DFT results

1. m-hafnia, S_O–F_i center, q = 0, S = 1/2, 3-fold coordinated O site with a mean Hf–O distance of 2.08 Å, approximate C1 symmetry: PBEsol on HSE06 geometries (remark: this charge is never the stable one) total spin population on the F atoms 0.02 electrons, total spin population on the Hf atoms 0.06 electrons, total spin population on the O atoms 0.46 electrons, total spin population on the S atoms 0.47 electrons
2. diamond cubic Si (Fd-3m), Se on Si's site next to interstitial F, charge 0, spin 1/2, about Cs symmetry: PBEsol on HSE06 geometries (remark: probably depends on the cell's size; sensitive to the k-mesh) total spin population on the F atoms 0.01 electrons, total spin population on the Se atoms 0.03 electrons, total spin population on the Si atoms 0.95 electrons
3. ZrSiO4 (I41/amd), F on O's site next to P on Si's site, charge +1, spin 1/2, about Cs symmetry: HSE (remark: this charge is never the stable one) total spin population on the F atoms 0.00 electrons, total spin population on the O atoms 0.45 electrons, total spin population on the P atoms 0.50 electrons, total spin population on the Si atoms 0.02 electrons, total spin population on the Zr atoms 0.03 electrons
4. InGaZnO4 (P2/m), Li on Zn's site next to interstitial F, Ga and Zn ordered in rows, charge +1, spin 3/2, about C1 symmetry: HSE total spin population on the F atoms 0.05 electrons, total spin population on the Ga atoms -0.05 electrons, total spin population on the In atoms -0.01 electrons, total spin population on the Li atoms 0.00 electrons, total spin population on the O atoms 2.98 electrons, total spin population on the Zn atoms 0.04 electrons